β-phase Ga2O3 (C2/m) at a doping level of 1.6×10²¹ cm⁻³ (Pb substituting for 4.17% of the Ga atoms), neutral dopants periodically arranged on C_s sites with 6-fold oxygen coordination, undoped lattice constants from r2SCAN, SOC omitted
functional: TASK on r2SCAN geometries
remark: not checked against measurements; another form is close in energy, and other methods may prefer it; the conduction band edge is ill-defined
change in energy on doping of the lowest minority-spin level arising from the splitting of the conduction band edge: -1.143 eV
minority-spin CB edge spectral weight in the lowest split component: 45 %
energy shift on doping of the second-lowest component of the split conduction band minimum in the minority-spin channel: 0.592 eV
minority-spin spectral weight of the second-lowest level of the split conduction band edge: 53 %

O-doped BAs (F-43m, 5.7×10²⁰ cm⁻³, 1.56% of As sites substituted), periodically arranged neutral dopants, cell fixed to the undoped r2SCAN one, site point group mm2, spin-orbit interaction omitted
functional: TASK on r2SCAN geometries
remark: not checked against measurements; another form is close in energy, and other methods may prefer it
change in energy on doping of the lowest minority-spin level arising from the splitting of the conduction band edge: -0.165 eV
minority-spin CB edge spectral weight in the lowest split component: 38 %
energy shift on doping of the second-lowest component of the split conduction band minimum in the minority-spin channel: 0.053 eV
minority-spin spectral weight of the second-lowest level of the split conduction band edge: 27 %
doping-induced shift of the third-lowest level into which the conduction band edge splits, minority spin: 0.270 eV
share of spectral weight in the third-lowest sublevel of the split CBM, minority spin: 32 %

S-doped 4H-SiC (P6₃mc, 1.3×10²¹ cm⁻³, 2.78% of Si sites substituted), dopants neutral and periodically repeated, site with 4 C nearest neighbours (hexagonal), cell held at the undoped r2SCAN lattice, Wyckoff site symmetry m, SOC off
functional: DFT-r2SCAN
remark: not checked against measurements; another form is close in energy, and other methods may prefer it; the conduction band edge is ill-defined
shift of the lowest split CBM level upon doping: -1.306 eV
spectral weight carried by the lowest level arising from the conduction-band-edge splitting: 12 %
dopant-induced shift of the second-lowest CBM sublevel: 0.004 eV
spectral weight of the second-lowest level of the split conduction band edge: 64 %
energy shift due to doping of the third-lowest-lying level of the split conduction band bottom: 0.537 eV
spectral weight of the third-lowest CBM-derived level: 18 %

InAlP2 (P-4m2) with S on 3.12% of the P sites (6.8×10²⁰ cm⁻³), ordered alloy, periodic array of neutral dopants, at the undoped r2SCAN lattice, no spin-orbit coupling
functional: LAK on r2SCAN geometries
remark: not checked against measurements
shift of the lowest split CBM level upon doping: -0.115 eV
spectral weight carried by the lowest level arising from the conduction-band-edge splitting: 43 %
dopant-induced shift of the second-lowest CBM sublevel: 0.013 eV
spectral weight of the second-lowest level of the split conduction band edge: 50 %

Se-doped 4H-SiC (P6₃mc, 1.3×10²¹ cm⁻³, 2.78% of C sites substituted), dopants neutral and periodically repeated, site with 4 Si nearest neighbours (hexagonal), cell held at the undoped r2SCAN lattice, Wyckoff site symmetry m, SOC off
functional: LAK on r2SCAN geometries
remark: not checked against measurements; another form is close in energy, and other methods may prefer it; the conduction band edge is ill-defined
shift of the lowest split CBM level upon doping: -0.918 eV
spectral weight carried by the lowest level arising from the conduction-band-edge splitting: 28 %
dopant-induced shift of the second-lowest CBM sublevel: -0.085 eV
spectral weight of the second-lowest level of the split conduction band edge: 50 %
energy shift due to doping of the third-lowest-lying level of the split conduction band bottom: 0.373 eV
spectral weight of the third-lowest CBM-derived level: 15 %

germanium (space group Fd-3m) with a substitutional vanadium concentration of 1.4×10²¹ atoms/cm³ (3.12 at.%), periodic charge-neutral doping, pristine r2SCAN lattice constants, SOC not included, using the L-valley conduction band edge
functional: LAK on r2SCAN geometries
remark: not checked against measurements
energy shift upon doping of the lowest majority-spin level of the split conduction band minimum: 0.048 eV
percentage spectral weight in the lowest-lying majority-spin level of the split conduction band bottom: 62 %
energy shift upon doping of the second-lowest majority-spin level of the split conduction band minimum: 0.530 eV
share of spectral weight in the second-lowest sublevel of the split CBM, majority spin: 17 %

bulk AlN (P63mc) in which oxygen occupies 2.78% of the nitrogen positions (impurity density 1.3×10²¹ cm⁻³), neutral dopants in a periodic supercell, undoped r2SCAN lattice parameters, without SOC
functional: DFT-r2SCAN
remark: not checked against measurements
shift of the lowest split CBM level upon doping: -0.278 eV
spectral weight carried by the lowest level arising from the conduction-band-edge splitting: 90 %
dopant-induced shift of the second-lowest CBM sublevel: 1.021 eV
spectral weight of the second-lowest level of the split conduction band edge: 9 %

Se-doped AlAs (F-43m, 3.4×10²⁰ cm⁻³, 1.56% of As sites substituted), neutral dopants in a periodic supercell, undoped r2SCAN lattice parameters, without SOC
functional: TASK on r2SCAN geometries
remark: not checked against measurements
shift of the lowest split CBM level upon doping: -0.109 eV
spectral weight carried by the lowest level arising from the conduction-band-edge splitting: 32 %
dopant-induced shift of the second-lowest CBM sublevel: -0.020 eV
spectral weight of the second-lowest level of the split conduction band edge: 67 %